Relaxed structures from a DFT study of these cases:
- an N dangling bond (backed by two Si) with added H near the interface of Si3N4 on the polar faces of Al0.25Ga0.75N
- an N dangling bond (backed by two Si) near the interface of Si3N4 on the polar faces of Al0.25Ga0.75N

They can include metastable forms and reference structures, such as a clean host or a free molecule. Learned potentials proposed many of the starting structures, and made any amorphous part.

A periodic cell (Al20Ga55H20N146Si50, charge +1), relaxed in HSE06:
291
Lattice="11.4786 0 0 -0.4415 11.4701 0 -0.3003 -0.2072 23.7841" pbc="T T T"
H 7.287 10.308 0.027
N 10.199 1.194 0.479
N 0.034 6.629 0.533
N 9.167 4.394 0.657
N 6.098 5.01 0.736
N 6.995 1.966 0.788
N 3.844 2.713 0.813
N 0.753 3.516 0.839
N 2.123 8.896 0.847
N 10.564 9.679 0.832
N 4.306 11.07 0.774
N 3.102 5.801 0.948
N 8.307 7.367 0.92
N 5.247 8.035 0.911
N 1.638 0.414 0.953
N 7.471 10.413 1.012
Ga 8.741 2.492 1.25
Ga 10.139 7.857 1.341
Al 9.252 10.963 1.328
Ga 6.539 0.267 1.433
Ga 3.364 0.894 1.434
Al 0.407 1.673 1.363
Ga 5.695 3.181 1.393
Ga 10.945 4.865 1.388
Ga 7.836 5.566 1.432
Al 4.768 6.258 1.441
Ga 1.79 7.045 1.372
Al 0.841 10.187 1.427
Ga 2.586 4.09 1.452
Ga 3.901 9.32 1.499
Ga 6.988 8.622 1.551
N 9.225 10.935 3.241
N 0.357 1.753 3.276
N 8.79 2.513 3.253
N 10.961 4.844 3.301
N 10.102 7.84 3.297
N 0.862 10.075 3.333
N 6.527 0.203 3.376
N 3.495 0.955 3.38
N 5.664 3.318 3.351
N 2.578 4.051 3.399
N 7.826 5.543 3.358
N 4.829 6.324 3.366
N 1.734 7.109 3.368
N 3.898 9.319 3.422
N 6.948 8.611 3.457
Ga 1.689 0.446 3.918
Ga 10.097 1.24 3.945
Ga 6.997 2.011 3.933
Ga 9.202 4.285 3.949
Al 3.044 5.826 3.916
Ga 10.546 9.647 3.934
Ga 3.906 2.753 3.988
Ga 0.804 3.521 3.959
Al 6.089 5.053 3.971
Ga -0.033 6.605 3.989
Ga 8.329 7.338 3.977
Al 5.215 8.075 4.016
Al 2.14 8.851 3.998
Ga 7.452 10.432 3.976
Ga 4.343 11.141 4.037
N 3 5.842 5.845
N 1.696 0.463 5.892
N 10.094 1.228 5.898
N 6.986 1.959 5.906
N 3.896 2.75 5.932
N 0.775 3.546 5.915
N 9.251 4.301 5.901
N 6.106 5.042 5.859
N -0.032 6.559 5.939
N 8.332 7.361 5.915
N 5.191 8.13 5.898
N 2.165 8.853 5.9
N 10.532 9.654 5.885
N 7.419 10.457 5.927
N 4.368 11.131 5.988
Al 6.544 0.214 6.537
Ga 0.385 1.74 6.55
Ga 8.759 2.5 6.513
Ga 5.668 3.259 6.536
Ga 2.57 4.052 6.518
Al 10.983 4.803 6.518
Ga 7.872 5.56 6.495
Ga 4.774 6.321 6.512
Al 1.722 7.094 6.485
Ga 10.112 7.874 6.528
Ga 6.974 8.647 6.508
Al 3.894 9.368 6.527
Ga 0.83 10.147 6.542
Ga 9.206 10.917 6.547
Ga 3.454 0.964 6.566
N 6.53 0.223 8.446
N 10.992 4.794 8.417
N 7.826 5.56 8.433
N 1.727 7.098 8.377
N 3.922 9.339 8.424
N 3.424 1.002 8.533
N 0.415 1.706 8.521
N 8.752 2.506 8.46
N 5.632 3.287 8.501
N 2.613 4.01 8.483
N 4.827 6.321 8.474
N 10.103 7.913 8.471
N 6.944 8.636 8.457
N 0.842 10.193 8.515
N 9.2 10.917 8.504
Ga 9.198 4.317 9.019
Al 6.106 5.041 9.045
Ga -0.039 6.608 9.015
Ga 8.313 7.366 9.011
Al 5.222 8.095 9.027
Ga 10.088 1.241 9.099
Ga 6.98 1.999 9.098
Al 3.896 2.759 9.104
Ga 0.843 3.519 9.121
Ga 3.022 5.82 9.081
Ga 2.15 8.861 9.099
Ga 7.413 10.42 9.099
Ga 4.31 11.142 9.085
Al 1.712 0.457 9.156
Ga 10.556 9.695 9.178
N 9.195 4.325 10.944
N 6.128 5.015 10.946
N -0.017 6.652 10.941
N 8.341 7.394 10.924
N 5.211 8.094 10.919
N 10.067 1.302 11.044
N 3.905 2.768 11.013
N 2.967 5.854 11.032
N 4.263 11.059 11.043
N 1.671 0.455 11.072
N 7.036 1.984 11.088
N 0.823 3.504 11.126
N 2.172 8.815 11.074
N 7.402 10.437 11.081
N 10.55 9.759 11.202
Ga 10.97 4.875 11.507
Al 0.35 1.714 11.635
Al 8.796 2.591 11.564
Ga 5.672 3.245 11.597
Ga 7.866 5.631 11.572
Ga 4.781 6.285 11.551
Ga 10.099 7.906 11.595
Ga 6.983 8.606 11.561
Al 3.918 9.267 11.589
Ga 6.435 0.192 11.658
Ga 3.443 0.972 11.729
Al 1.668 7.08 11.665
Ga 9.129 11.034 11.729
Ga 2.609 4.071 11.764
Ga 0.933 10.127 11.842
H 0.234 1.509 13.218
H 3.548 1.101 13.302
N 8.993 2.961 13.366
N 10.803 5.224 13.434
N 8.079 5.773 13.493
N 5.025 6.133 13.456
N 1.399 7.161 13.545
N 9.994 7.826 13.493
N 6.989 8.299 13.456
N 6.047 0.136 13.553
N 2.974 4.326 13.644
N 4.06 8.705 13.554
N 9.032 0.017 13.797
N 5.636 3.214 13.782
N 1.571 9.837 13.821
H 6.591 3.561 13.942
H -0.015 4.553 13.851
Si 9.175 4.584 13.916
H 4.259 9.642 13.932
Si 8.401 7.417 13.999
Si 5.499 7.641 14.034
Si -0.21 6.852 14.105
Si 4.562 4.695 14.213
H 0.456 2.665 14.28
Si 2.383 8.353 14.308
H 9.314 10.961 14.335
Si 5.821 1.544 14.545
Si 8.932 1.745 14.542
Si 6.984 11.243 14.527
N 0.555 3.425 14.965
Si 2.157 3.958 15.078
Si 0.867 10.578 15.113
N 7.398 1.438 15.203
N 1.47 0.787 15.377
N 3.29 2.738 15.644
N 9.232 4.329 15.582
N 10.648 10.619 15.553
N 5.698 7.665 15.749
N 8.477 7.847 15.713
N 10.141 1.855 15.77
N 6.628 10.185 15.795
N -0.369 6.796 15.862
Si 10.645 3.48 16.013
N 4.704 4.801 15.957
N 2.81 8.058 16.006
Si -0.138 0.772 16.159
N 4.912 0.844 16.215
Si 2.85 1.262 16.215
H 9.049 5.106 16.2
N 1.963 5.259 16.263
Si 7.057 8.576 16.292
Si 9.82 7.576 16.746
Si 4.375 7.934 16.73
Si 4.432 3.297 16.78
N 1.282 10.028 16.752
Si 5.413 10.815 16.887
Si 0.5 5.76 17.008
Si 3.455 5.396 17.07
Si -0.367 10.175 17.17
N 5.208 1.849 17.299
N 4.254 9.604 17.327
Si 2.511 9.169 17.445
N -0.39 4.216 17.464
H 6.822 6.068 17.671
N 2.404 1.423 17.818
N 10.301 8.898 17.809
N -0.163 0.288 17.876
N 9.414 6.428 17.934
N 4.065 6.715 17.946
N 7.08 8.774 18.01
N 6.924 0.101 18.077
N 3.525 3.986 18.061
H 1.721 0.755 18.151
N 0.604 6.748 18.443
H 8.78 2.123 18.477
Si 7.94 5.998 18.628
Si 2.629 2.76 18.834
Si 7.418 10.333 18.785
Si 5.853 1.183 18.929
Si 10.071 3.885 18.896
N 9.659 2.201 18.982
N 8.358 4.425 19.151
Si 10.568 6.512 19.229
N 2.123 8.846 19.179
Si 10.367 0.679 19.31
N 9.002 10.653 19.398
Si 10.125 9.279 19.513
Si 6.502 8.112 19.577
Si 4.269 6.294 19.674
N 4.953 -0.094 19.784
N 1.258 3.044 19.844
Si 1.602 7.263 19.788
N 6.319 2.527 19.945
N 10.918 4.98 19.932
N 3.745 2.291 20.008
N 5.413 4.927 19.997
N 2.565 5.859 20.115
N 7.497 6.844 20.089
N 4.89 7.93 20.118
Si 7.094 4.051 20.223
N 9.89 7.76 20.179
N 6.645 9.734 20.188
N 2.127 0.308 20.368
Si 1.725 10.056 20.429
Si 4.858 3.384 20.539
Si 1.1 4.665 20.487
N -0.013 9.868 20.456
Si 3.759 0.72 20.653
Si 4.777 9.721 20.669
Si 1.128 1.593 20.925
N 10.993 0.917 21.013
H -0.372 10.682 20.971
Si 8.685 7.35 21.326
N 0.693 7.348 21.396
H 0.156 8.213 21.354
N 3.141 9.879 21.522
Si 7.262 10.071 21.788
N 8.374 0.258 22.039
N 7.352 4.239 21.97
N 4.538 3.615 22.218
N 0.764 4.825 22.192
N 9.531 6.005 22.207
N 8.189 8.713 22.183
N 4.083 0.927 22.321
N 5.528 10.138 22.256
Si 9.815 1.236 22.399
N 1.678 2.296 22.398
N 10.121 3.013 22.378
H 5.521 6.108 22.359
H 7.588 0.776 22.451
Si -0.18 6.232 22.504
Si 8.958 4.369 22.664
Si 5.785 4.712 22.764
Si 4.052 10.819 22.815
Si 3.438 2.404 22.878
Si 0.373 3.339 22.904
H 1.892 8.679 23.612
H 10.22 9.456 23.594
H 7.953 7.333 23.697
H 4.979 7.886 23.677

A periodic cell (Al20Ga55H20N146Si50, charge -1), relaxed in HSE06:
291
Lattice="11.4786 0 0 -0.4415 11.4701 0 -0.3003 -0.2072 23.7841" pbc="T T T"
H 7.291 10.322 0.015
N 10.193 1.201 0.472
N 0.034 6.632 0.535
N 9.171 4.41 0.675
N 6.988 1.982 0.809
N 3.827 2.716 0.817
N 0.744 3.524 0.834
N 6.09 5.031 0.763
N 2.119 8.9 0.842
N 10.558 9.682 0.826
N 4.302 11.074 0.763
N 8.302 7.373 0.918
N 5.24 8.043 0.91
N 1.631 0.415 0.963
N 3.096 5.807 0.969
N 7.467 10.421 1.003
Ga 8.742 2.498 1.234
Al 0.4 1.68 1.349
Ga 10.136 7.857 1.329
Al 9.246 10.972 1.313
Ga 6.53 0.274 1.412
Ga 3.363 0.897 1.417
Ga 5.678 3.195 1.382
Ga 2.575 4.09 1.445
Ga 10.947 4.873 1.388
Ga 7.831 5.572 1.437
Al 4.763 6.268 1.447
Ga 1.782 7.051 1.369
Al 0.834 10.189 1.419
Ga 6.983 8.632 1.537
Ga 3.897 9.331 1.488
N 8.789 2.515 3.249
N 9.223 10.936 3.233
N 0.353 1.756 3.269
N 5.656 3.322 3.349
N 10.96 4.846 3.304
N 10.098 7.84 3.292
N 0.857 10.073 3.328
N 6.522 0.202 3.365
N 3.491 0.954 3.373
N 2.571 4.052 3.397
N 7.823 5.546 3.364
N 4.824 6.328 3.371
N 1.728 7.111 3.369
N 6.944 8.612 3.447
N 3.893 9.319 3.416
Ga 1.684 0.447 3.905
Ga 10.093 1.241 3.937
Ga 6.993 2.012 3.916
Ga 9.199 4.285 3.946
Al 3.038 5.826 3.91
Ga 10.541 9.646 3.927
Ga 3.9 2.753 3.981
Ga 0.8 3.52 3.958
Al 6.085 5.053 3.969
Ga -0.038 6.606 3.989
Ga 8.326 7.34 3.974
Al 5.212 8.077 4.01
Al 2.136 8.851 3.993
Ga 7.448 10.434 3.965
Ga 4.34 11.142 4.028
N 2.996 5.838 5.842
N 1.691 0.457 5.883
N 10.092 1.223 5.89
N 6.983 1.955 5.893
N 3.891 2.747 5.924
N 0.771 3.541 5.914
N 9.248 4.297 5.898
N 6.103 5.039 5.855
N -0.035 6.555 5.939
N 8.33 7.357 5.911
N 5.189 8.125 5.89
N 2.161 8.848 5.894
N 10.53 9.647 5.878
N 7.418 10.452 5.917
N 4.365 11.126 5.98
Al 6.543 0.21 6.529
Ga 8.756 2.494 6.509
Ga 5.665 3.254 6.53
Ga 2.566 4.047 6.519
Al 10.979 4.797 6.52
Ga 7.869 5.553 6.496
Ga 4.77 6.315 6.513
Al 1.72 7.089 6.487
Ga 10.109 7.87 6.532
Ga 6.971 8.641 6.505
Al 3.891 9.361 6.521
Ga 0.827 10.142 6.541
Ga 9.205 10.912 6.542
Ga 3.449 0.961 6.559
Ga 0.381 1.734 6.55
N 6.533 0.213 8.432
N 10.989 4.784 8.415
N 7.822 5.546 8.431
N 1.724 7.088 8.377
N 6.941 8.622 8.448
N 3.919 9.323 8.41
N 3.419 0.995 8.519
N 0.412 1.695 8.517
N 8.752 2.496 8.45
N 5.628 3.278 8.486
N 2.609 4.001 8.479
N 4.824 6.308 8.471
N 10.101 7.904 8.471
N 0.84 10.182 8.51
N 9.205 10.907 8.492
Ga 9.196 4.303 9.028
Ga -0.042 6.596 9.024
Ga 8.308 7.353 9.016
Al 5.217 8.082 9.03
Ga 10.083 1.229 9.107
Ga 6.976 1.994 9.097
Al 3.896 2.751 9.107
Ga 0.841 3.508 9.131
Al 6.101 5.024 9.056
Ga 3.019 5.807 9.094
Ga 2.15 8.852 9.108
Ga 7.419 10.406 9.092
Ga 4.308 11.129 9.068
Al 1.711 0.445 9.158
Ga 10.555 9.688 9.192
N 9.194 4.307 10.949
N 6.122 4.989 10.949
N -0.021 6.634 10.945
N 8.337 7.373 10.921
N 5.204 8.074 10.915
N 10.063 1.286 11.045
N 3.903 2.756 11.003
N 2.96 5.834 11.037
N 4.261 11.04 11.004
N 1.671 0.438 11.066
N 7.035 1.978 11.064
N 0.819 3.487 11.125
N 2.173 8.8 11.073
N 7.419 10.408 11.053
N 10.55 9.745 11.205
Ga 10.968 4.857 11.528
Ga 6.452 0.17 11.615
Al 0.35 1.695 11.641
Al 8.786 2.572 11.579
Ga 7.856 5.61 11.584
Ga 4.778 6.26 11.571
Ga 10.092 7.891 11.602
Ga 6.976 8.588 11.565
Al 3.922 9.259 11.604
Ga 3.455 0.954 11.712
Ga 5.664 3.217 11.655
Al 1.665 7.066 11.677
Ga 2.606 4.047 11.794
Ga 9.124 11.021 11.766
Ga 0.937 10.112 11.868
H 0.245 1.48 13.218
H 3.576 1.082 13.277
N 6.083 0.051 13.444
N 8.966 2.935 13.379
N 6.97 8.258 13.445
N 10.801 5.196 13.45
N 8.079 5.754 13.493
N 5.006 6.091 13.465
N 1.382 7.16 13.544
N 9.98 7.804 13.491
N 4.053 8.685 13.55
N 2.953 4.273 13.661
N 9.039 -0.017 13.792
N 5.579 3.136 13.758
N 1.565 9.832 13.81
H -0.015 4.531 13.88
Si 9.16 4.555 13.928
H 4.261 9.616 13.946
H 6.546 3.405 13.971
Si 8.386 7.398 14.007
Si 5.479 7.603 14.046
Si -0.222 6.837 14.116
Si 4.548 4.641 14.247
H 0.457 2.638 14.313
Si 2.377 8.349 14.314
H 9.332 10.959 14.349
Si 5.659 1.376 14.542
Si 6.964 11.192 14.48
Si 8.866 1.714 14.568
N 0.555 3.392 14.999
N 7.311 1.37 15.147
Si 2.177 3.901 15.131
Si 0.91 10.61 15.116
N 1.541 0.806 15.402
N 10.682 10.653 15.527
N 9.213 4.31 15.591
N 3.363 2.76 15.727
N 8.452 7.85 15.708
N 4.653 0.459 15.764
N 10.122 1.834 15.765
N 5.681 7.651 15.753
N 6.584 10.173 15.771
N -0.401 6.79 15.864
Si 10.626 3.457 16.025
N 4.689 4.839 15.971
N 2.805 8.058 15.998
Si -0.081 0.806 16.142
Si 3.041 1.2 16.175
H 9.029 5.088 16.207
N 1.929 5.275 16.224
Si 7.024 8.591 16.288
Si 9.79 7.579 16.747
Si 4.366 7.935 16.745
N 1.279 10.013 16.749
Si 5.278 10.889 16.78
Si 4.539 3.334 16.902
Si 0.484 5.754 17.001
Si 3.415 5.398 17.051
Si -0.37 10.191 17.145
Si 2.515 9.171 17.449
N 4.245 9.581 17.375
N 11.063 4.218 17.467
N 5.541 2.315 17.639
H 6.796 6.046 17.705
N 2.556 1.368 17.811
N 10.289 8.911 17.785
N -0.151 0.303 17.863
N 9.387 6.43 17.941
N 4.025 6.715 17.947
N 6.864 0.095 18.019
N 7.083 8.756 18.004
N 3.42 4.049 18.075
H 1.929 0.665 18.169
N 0.592 6.749 18.439
H 8.759 2.138 18.464
Si 7.918 5.991 18.656
Si 7.368 10.351 18.726
Si 2.649 2.751 18.807
Si 5.926 1.315 18.912
Si 10.058 3.888 18.907
N 9.641 2.205 18.967
N 8.352 4.431 19.205
Si 10.555 6.517 19.221
N 2.102 8.849 19.184
Si 10.355 0.683 19.274
N 8.975 10.666 19.358
Si 10.106 9.299 19.486
Si 6.486 8.123 19.565
Si 4.256 6.28 19.661
N 4.975 -0.04 19.795
N 1.236 3.031 19.812
Si 1.593 7.271 19.786
N 10.914 4.989 19.935
N 5.412 4.916 20.027
N 3.698 2.357 20.085
N 2.547 5.871 20.14
N 7.489 6.865 20.105
N 4.882 7.931 20.112
N 6.377 2.481 20.223
N 9.888 7.777 20.167
N 6.634 9.752 20.165
Si 7.092 4.042 20.284
N 2.132 0.318 20.372
N -0.029 9.887 20.44
Si 1.718 10.069 20.424
Si 1.107 4.659 20.462
Si 3.769 0.76 20.637
Si 4.882 3.371 20.598
Si 4.776 9.771 20.629
Si 1.125 1.606 20.9
H -0.387 10.703 20.95
N 10.981 0.935 20.998
Si 8.682 7.379 21.315
N 0.683 7.37 21.405
H 0.139 8.231 21.354
N 3.137 9.88 21.52
Si 7.253 10.092 21.76
N 8.369 0.277 22.012
N 7.345 4.322 22.029
N 0.759 4.832 22.182
N 9.535 6.036 22.218
N 8.195 8.746 22.18
N 5.529 10.155 22.248
H 7.552 0.843 22.259
N 4.062 0.937 22.329
N 4.524 3.648 22.274
Si 9.805 1.254 22.363
N 1.655 2.3 22.396
N 10.099 3.034 22.382
H 5.475 6.148 22.398
Si -0.178 6.242 22.486
Si 8.95 4.407 22.68
Si 5.766 4.752 22.784
Si 4.045 10.828 22.789
Si 3.422 2.418 22.868
Si 0.36 3.349 22.89
H 1.887 8.682 23.606
H 10.207 9.455 23.588
H 7.951 7.33 23.692
H 4.97 7.888 23.675
